Simulation summary

At the r2SCAN on r2SCAN+rVV10 geometries level, a Cl atom (bonded to Zr, and to Al of the surface; Cl-Zr 2.58 Å, Cl-surface Al 2.29 Å) of intact adsorbed ZrCl4 on bare α-Al2O3 (0001) substrate (0.73 nm⁻² coverage) shows a Bader charge on Cl in the ground state of -0.73 e, a Cl Bader charge (core-hole state, incl. hole charge) of 0.02 e and a screening electrons gained by the adsorbate with the core hole (Bader count, which overstates charge transfer) of 0.20. At the r2SCAN on r2SCAN+rVV10 geometries level, a Cl atom (in Cl3MoO; bonded to Mo; one of 3 alike) of the adsorbed product of the step O-H* + MoOCl4 → O-MoOCl3* + HCl on α-cristobalite SiO2(101) with 4.9 single silanols per nm² (coverage 0.61 per nm²) (remark: the product may have lower forms; less sure, as electrons probably drifted into a level that the hole pulls down) shows a Cl Bader charge (core-hole state, incl. hole charge) of 0.10 e and a screening electrons gained by the adsorbate with the core hole (Bader count, which overstates charge transfer) of 0.22. At the r2SCAN on r2SCAN+rVV10 geometries level, a Cl atom (bonded to B, and to Cu of the surface; one of 3 alike) of intact adsorbed BCl3 on bare (111)-oriented copper surface (1.14 nm⁻² coverage) shows a Bader charge on Cl in the ground state of -0.66 e, a Cl Bader charge (core-hole state, incl. hole charge) of -0.06 e and a screening electrons gained by the adsorbate with the core hole (Bader count, which overstates charge transfer) of 0.59. At the r2SCAN on r2SCAN+rVV10 geometries level, a Cl atom (bonded to 2 Zr of the surface) of reacted Si2Cl6 (split into Cl4Si2 (on O and Zr) and 2 × Cl (on Zr)) on bare monoclinic ZrO2(-111) (coverage 0.75 per nm²) (remark: other products may be lower) shows a Bader charge on Cl in the ground state of -0.71 e, a Cl Bader charge (core-hole state, incl. hole charge) of 0.01 e and a screening electrons gained by the adsorbate with the core hole (Bader count, which overstates charge transfer) of 0.22. According to r2SCAN on r2SCAN+rVV10 geometries, a Cl atom (in BCl2; bonded to B, and to 2 Hf of the surface) of reacted BCl3 (split into BCl2 (on Hf and O) and Cl (on Hf)) on bare monoclinic-phase HfO2 (001) substrate (0.95 nm⁻² coverage) (remark: the surface is metastable, as it has a lower form; other products may be lower) has a Bader charge on Cl in the ground state of -0.66 e, a Cl Bader charge (core-hole state, incl. hole charge) of 0.04 e and a screening electrons gained by the adsorbate with the core hole (Bader count, which overstates charge transfer) of 0.25. According to r2SCAN on r2SCAN+rVV10 geometries, a Cl atom (bonded to 3 Co of the surface; one of 2 alike) of reacted AlCl3 (split into AlCl (on Co) and 2 × Cl (on Co)) on bare (0001)-oriented cobalt surface (1.19 nm⁻² coverage) (remark: other products may be lower) has a Bader charge on Cl in the ground state of -0.55 e, a Cl Bader charge (core-hole state, incl. hole charge) of -0.04 e and a screening electrons gained by the adsorbate with the core hole (Bader count, which overstates charge transfer) of 0.56. At the r2SCAN on r2SCAN+rVV10 geometries level, a Cl atom (in ClGe; bonded to Ge) of reacted GeCl4 (split into ClGe (on Ru) and 3 × Cl (on Al and Ru)) on clean RuAl(110) (1.00 nm⁻² coverage) (remark: other products may be lower; a charge-transfer final state, so the main line may lie higher) shows a Cl Bader charge (core-hole state, incl. hole charge) of 0.04 e and a screening electrons gained by the adsorbate with the core hole (Bader count, which overstates charge transfer) of 0.86. According to r2SCAN on r2SCAN+rVV10 geometries, a Cl atom (in Cl3Si; bonded to Si; one of 2 alike) of reacted SiCl4 (split into Cl3Si (on Ni and Si) and Cl (on Si)) on NiSi(010) (clean surface, Pnma indexing, b = shortest axis) (0.89 nm⁻² coverage) (remark: the thin slab distorts; the surface is metastable, as it has a lower form; other products may be lower) has a Bader charge on Cl in the ground state of -0.73 e, a Cl Bader charge (core-hole state, incl. hole charge) of -0.04 e, a screening electrons gained by the adsorbate with the core hole (Bader count, which overstates charge transfer) of 0.57 and a highest minus lowest initial-state Cl 2p3/2 core-level shift (CLS) among like atoms of 0.09 eV. According to r2SCAN on r2SCAN+rVV10 geometries, a Cl atom (bonded to 3 Ru of the surface) of adsorbed atomic Cl on bare Ru(0001) (coverage 0.99 per nm²) has a Bader charge on Cl in the ground state of -0.47 e, a Cl Bader charge (core-hole state, incl. hole charge) of -0.03 e and a screening electrons gained by the adsorbate with the core hole (Bader count, which overstates charge transfer) of 0.56. According to r2SCAN on r2SCAN+rVV10 geometries, a Cl atom (bonded to 3 Ir of the surface) of reacted SiMeCl3 (split into CH3Cl2Si (on Ir) and Cl (on Ir)) on bare (111)-oriented iridium surface (0.98 nm⁻² coverage) (remark: other products may be lower) has a Bader charge on Cl in the ground state of -0.37 e, a Cl Bader charge (core-hole state, incl. hole charge) of 0.00 e and a screening electrons gained by the adsorbate with the core hole (Bader count, which overstates charge transfer) of 0.67. According to r2SCAN on r2SCAN+rVV10 geometries, a Cl atom (in C3H7Cl2Si; bonded to Si; one of 2 alike) of the adsorbed product of the step N-H* + Si(nPr)Cl3 → N-Si(nPr)Cl2* + HCl on β-Si3N4 (0001) with surface densities of 6.0 nm⁻² for NH2 and 6.0 nm⁻² for NH (0.67 nm⁻² coverage) (remark: the product may have lower forms) has a Bader charge on Cl in the ground state of -0.78 e, a Cl Bader charge (core-hole state, incl. hole charge) of 0.00 e, a screening electrons gained by the adsorbate with the core hole (Bader count, which overstates charge transfer) of 0.15 and a highest minus lowest initial-state Cl 2p3/2 core-level shift (CLS) among like atoms of 0.24 eV. At the r2SCAN on r2SCAN+rVV10 geometries level, a Cl atom (bonded to Mo; one of 2 alike) of intact adsorbed MoO2Cl2 on AlN(0001), with NH2 on three in four of the top Al atoms and NH3 on the rest (coverage 1.00 per nm²) (remark: the slab has an unscreened polarization field) shows a Bader charge on Cl in the ground state of -0.49 e and a highest minus lowest initial-state Cl 2p3/2 core-level shift (CLS) among like atoms of 0.20 eV. At the r2SCAN on r2SCAN+rVV10 geometries level, a Cl atom (bonded to Al, and to Rh of the surface) of intact adsorbed AlMeCl2 on bare (111)-oriented rhodium surface (1.01 nm⁻² coverage) shows a Bader charge on Cl in the ground state of -0.67 e, a Cl Bader charge (core-hole state, incl. hole charge) of -0.08 e and a screening electrons gained by the adsorbate with the core hole (Bader count, which overstates charge transfer) of 0.53. According to r2SCAN on r2SCAN+rVV10 geometries, a Cl atom (bonded to Si; Cl-Si 2.08 Å; one of 4 alike) of intact adsorbed Si2Cl6 on clean Si(100)-p(2×2) with buckled dimers (0.85 nm⁻² coverage) (remark: at best metastable, as a reacted form is lower) has a Bader charge on Cl in the ground state of -0.73 e, a Cl Bader charge (core-hole state, incl. hole charge) of -0.02 e, a screening electrons gained by the adsorbate with the core hole (Bader count, which overstates charge transfer) of 0.35 and a highest minus lowest initial-state Cl 2p3/2 core-level shift (CLS) among like atoms of 0.22 eV. According to r2SCAN on r2SCAN+rVV10 geometries, a Cl atom (bonded to Al of the surface) of the adsorbed product of the step HfCl4 → HfCl3* + Cl* on bare (111)-oriented aluminum surface (0.91 nm⁻² coverage) (remark: the product may have lower forms) has a Bader charge on Cl in the ground state of -0.81 e, a Cl Bader charge (core-hole state, incl. hole charge) of -0.09 e and a screening electrons gained by the adsorbate with the core hole (Bader count, which overstates charge transfer) of 0.39. According to r2SCAN on r2SCAN+rVV10 geometries, a Cl atom (in Cl4Si2; bonded to Si; one of 4 alike) of the adsorbed product of the step O-H* + O-Si(SiCl3)Cl2* → (O)2Si(SiCl3)Cl* + HCl (earlier: Si2Cl6 binds at O-H and loses Cl as HCl; SiCl3 = trichlorosilyl) on InGaZnO4 (amorphous, 6.9 surface OH per nm²) (0.86 nm⁻² coverage) (remark: one small patch, and a learned potential made the glass; the surface is metastable, as it has a lower form; the product may have lower forms) has a Bader charge on Cl in the ground state of -0.74 e, a Cl Bader charge (core-hole state, incl. hole charge) of 0.03 e, a screening electrons gained by the adsorbate with the core hole (Bader count, which overstates charge transfer) of 0.11 and a highest minus lowest initial-state Cl 2p3/2 core-level shift (CLS) among like atoms of 0.38 eV. According to r²SCAN, one additional Cl atom incorporated in an amorphous Ta2N matrix (in one cell, at the highest saddle of the easiest endless path, with nearby atoms Ta 2.37, Ta 2.37, Ta 2.37, Ta 2.38, Ta 2.63, Ta 2.78 Å away) (remark: a learned potential made the glass) has a Bader charge on Cl of -1.08 e, an estimated partial volume per Cl atom of 17.2 Å3 and a Δr_max over all host atoms (found for Ta) of 0.64 Å. According to r2SCAN on r2SCAN+rVV10 geometries, a Cl atom (in Cl3Hf; bonded to Hf) of the adsorbed product of the step HfCl4 → HfCl3* + Cl* on bare Mo(110) (coverage 0.89 per nm²) (remark: the product may have lower forms; a charge-transfer final state, so the main line may lie higher) has a Cl Bader charge (core-hole state, incl. hole charge) of 0.02 e and a screening electrons gained by the adsorbate with the core hole (Bader count, which overstates charge transfer) of 0.76. According to r2SCAN on r2SCAN+rVV10 geometries, a Cl atom (in Cl2Ga; bonded to Ga, and to Al of the surface) of reacted GaCl3 (split into Cl2Ga (on Al and Ni) and Cl (on Al and Ni)) on clean NiAl(110) (1.08 nm⁻² coverage) (remark: other products may be lower) has a Bader charge on Cl in the ground state of -0.71 e, a Cl Bader charge (core-hole state, incl. hole charge) of -0.07 e and a screening electrons gained by the adsorbate with the core hole (Bader count, which overstates charge transfer) of 0.57. At the r2SCAN on r2SCAN+rVV10 geometries level, a Cl atom (bonded to Ti of the surface) of the adsorbed product of the step HfCl4 → HfCl3* + Cl* on pristine rutile TiO2(110) (0.87 nm⁻² coverage) (remark: the product may have lower forms) shows a Bader charge on Cl in the ground state of -0.50 e, a Cl Bader charge (core-hole state, incl. hole charge) of 0.11 e and a screening electrons gained by the adsorbate with the core hole (Bader count, which overstates charge transfer) of 0.33. At the r2SCAN on r2SCAN+rVV10 geometries level, a Cl atom (in Cl3Hf; bonded to Hf, and to La of the surface; accepting 2 H bonds from O; one of 2 alike) of the adsorbed product of the step O-H* + HfCl4 → O-HfCl3* + HCl on hydroxylated hexagonal La2O3(0001), with 10.0 OH per nm² (coverage 0.83 per nm²) (remark: one of several forms of this termination; the surface is metastable, as it has a lower form; the product may have lower forms; a little less sure, as it converged slowly) shows a Cl Bader charge (core-hole state, incl. hole charge) of 0.03 e and a screening electrons gained by the adsorbate with the core hole (Bader count, which overstates charge transfer) of 0.20. According to r2SCAN on r2SCAN+rVV10 geometries, a Cl atom (in Cl2Ti; bonded to Ti, and to W of the surface; one of 2 alike) of reacted TiCl4 (split into Cl2Ti (on W) and 2 × Cl (on W)) on bare (110)-oriented tungsten surface (0.88 nm⁻² coverage) (remark: other products may be lower) has a Bader charge on Cl in the ground state of -0.67 e, a Cl Bader charge (core-hole state, incl. hole charge) of -0.08 e and a screening electrons gained by the adsorbate with the core hole (Bader count, which overstates charge transfer) of 0.62.